First-principles data

Q: What does RPBE give for the asymmetric 51.7° grain boundary (6 -8 5)/(2 0 -1) (Σ25) in fcc Rh (remark: not checked against measurements)?
A: The grain boundary energy per unit area is 1.37 J m-2.

Task: estimate the CCSD(T)//ωB97X-D3(BJ) result for TaO$_2$Br → TaOBr + O (gas phase) (remark: not checked against measurements; a ground state's spin is unsure).
Answer: bond dissociation energy at 0 K 7.04 eV

Q: What does DD-RSH-CAM give for a Mo-for-Y substitution in YAl$_3$N$_4$ (Cm) (chemically ordered alloy)?
A: The spectral width of the emission at T = 300 K (h⁺ capture, initial q = +1) is 0.61 eV.

Q: What does DFT-HSE06 give for N_O in amorphous In-Ga-Zn-O (In:Ga:Zn = 2:3:1) (O site, defect-free cell: d(O–Ga) = 1.91 Å, d(O–Zn) = 1.95, 1.98 Å, d(O–In) = 2.20 Å) (remark: a learned potential made the glass; not checked against measurements, and a related check on crystals missed; one site in one model; includes a lasting rearrangement of the glass)?
A: The (+1/-1) thermodynamic transition level above the valence band edge is 1.64 eV.

Task: estimate the transition-state theory on HSE06-D3(BJ)//r2SCAN+rVV10 result for tetrakis(dimethylamido)hafnium adsorbed on a full inhibitor layer of butylphosphonic acid (bound by BuPO3H2 + H* → PC4H10O3* + H2; 5.1 per nm²) on Si(100) (2×1) reconstructed surface with every dimer atom capped by one H (1.18 nm² surface unit cell, gas-phase pressure of 10 Pa) (remark: not checked against measurements; with estimated vibrations).
Answer: log10 of the fractional coverage of physisorbed or chemisorbed intact molecules in equilibrium with the gas at 250 °C, not counting reactions -8.6

Task: estimate the PBE0-D3(BJ) result for the gas-phase reaction AlH2(CH3) → AlH + CH4.
Answer: size of the transition state's single imaginary frequency 1316 cm^-1, d$_{TS}$(Al-C), breaking bond 2.245 Å, d$_{TS}$(Al-H), breaking bond 1.576 Å and d$_{TS}$(C-H), forming bond 1.718 Å

Task: estimate the RPBE result for an isolated Cu adatom at an W-alloyed close-packed step edge on Cu(100) (W in alternate edge sites) (remark: the same calculation in r2SCAN+rVV10 missed its lab check on metal adatoms; the added element's arrangement is assumed).
Answer: E$_{ads}$ at the step foot (vs. free atom, negative = bound) -2.999 eV

Task: estimate the transition-state theory on optB88-vdW//r2SCAN+rVV10 result for (dimethylamino)trimethylsilane adsorbed on bare WC(0001), ending in W (surface cell area 0.88 nm²) (remark: not checked against measurements; a lower, reacted state exists).
Answer: activation energy for molecular desorption from the Arrhenius equation at 250 °C 1.14 eV, log10[k$_{des}$,mol (s⁻¹)] at 150 °C 5.6, log10[k$_{des}$,mol (s⁻¹)] at 250 °C 8.2, log10[k$_{des}$,mol (s⁻¹)] at 350 °C 10.0 and log10[k$_{des}$,mol (s⁻¹)] at 450 °C 11.2

Task: estimate the r2SCAN + Landauer transport result for L12 Al$_3$Sc Σ5 (210)[001] STGB containing Ti substituted for Al (segregant areal density 0.89 nm^-2) (remark: this method missed its lab check on pure metals' clean boundaries; what a magnetic solute adds depends strongly on the functional; the functionals differ on the solute's moment; may not be converged).
Answer: specific resistance for spin-up electrons 3.87 fΩ m² and spin-down RA product 3.76 fΩ m²

Q: What does ωB97M-V/SMD//B3LYP-D4 give for the first intermediate in the aqueous cleavage of the Si-O bond of Si(OSiH3)F2-OSiH3 (a cluster model of SiO2) by NH2OH (by its O) (3 further explicit waters, etchant at 1 mol/L, associative path; at this point: adduct)?
A: The Wiberg bond index of the Si–O bond to the leaving group is 0.69, the intrinsic atomic orbital (IAO) charge on the Si center is 1.96 e and the leaving O atom charge (IAO) is -1.02 e.

Task: estimate the rev-vdW-DF2 result for Ti(C$_2$H$_5$)Br$_3$ on Al-terminated Al$_3$Ti(110) (remark: this method missed its lab check).
Answer: energy of formation from Ti(s), HBr(g), CH$_4$(g) and H$_2$(g) -4.52 eV

Q: What does RPBE on r2SCAN+rVV10 geometries give for a wurtzite Al$_{0.67}$Sc$_{0.33}$N(0001) film sandwiched between Ti-terminated TiN(111) electrodes under short-circuit conditions (8 cation planes thick, ordered alloy with zigzag chains of the rarer cation, rock-salt TiN strained to fit the film, abrupt single-domain model, with 1 N added for each outermost cation at its top interface) (remark: not checked against measurements; the electrode is strained by up to 5.6%; an electrode reconstructed; such voltages were far off in lab checks, mostly with the wrong sign)?
A: The built-in bias from the top-minus-bottom electron barrier difference at zero electric displacement is 0.83 V.

Q: What does r2SCAN with HSE06 band edges give for Cr on Al's site in InAl7N8 (Cm) (an ordered alloy, on the 4b site with 4 N neighbours at a mean 1.89 Å, with the pure elements as reservoirs) (remark: not checked against measurements)?
A: The formation energy for E$_F$ in the middle of the band gap is 2.69 eV and the favoured charge state with the Fermi energy at the middle of the band gap is 1 e.

Task: estimate the scalar-relativistic PBE0 result for the Ru + Ir system (two neutral atoms in free space) (lowest-lying state found, measured from the free-atom dissociation limit) (remark: not checked against measurements; lacks spin-orbit coupling, which matters here).
Answer: interatomic potential energy U(r) at r = 1.1 Å 143.5 eV, interatomic potential energy U(r) at r = 1.2 Å 85.14 eV, interatomic potential energy U(r) at r = 1.3 Å 49.50 eV, interatomic potential energy U(r) at r = 1.4 Å 27.80 eV, interatomic potential energy U(r) at r = 1.5 Å 14.73 eV and interatomic potential energy U(r) at r = 1.6 Å 6.994 eV

Q: What does LAK on r2SCAN geometries give for an O atom (bonded to 2 In, 1 Ga and 1 Zn; 3.92 Å from the defect) at interstitial H (charge -1; as H on metal; nearest metals Ga at 1.7 Å, Zn at 1.7 Å, Ga at 2.5 Å, Zn at 2.7 Å and Ga at 3.0 Å) in amorphous InGaZnO_x (In/Ga/Zn molar ratio 1/2/1) (remark: such values missed their lab check; a learned potential made the glass; usually not the lowest form at this charge; includes a lasting rearrangement of the glass)?
A: The ¹⁷O NMR quadrupolar coupling parameter C_Q is -1.47 MHz.

Q: What does harmonic transition-state theory on optB88-vdW//rev-vdW-DF2 give for the elementary step CH$_3$N(CH$_3$)CH$_2$CHN(CH$_2$)CH$_3$* → CH$_3$N(CH$_3$)CH$_2$CHN(CH)CH$_3$* + H* at the Al/Co-terminated (110) surface of CoAl (remark: the same calculation in rev-vdW-DF2 missed its lab check on barriers)?
A: The log10 k$_{fwd}$ (s⁻¹) at 200 °C is 8.2, the log10 k$_{fwd}$ (s⁻¹) at 300 °C is 9.1, the log10 k$_{fwd}$ (s⁻¹) at 400 °C is 9.8 and the log10(k$_{rev}$/s⁻¹) at 300 °C, per site at unit coverages is 4.3.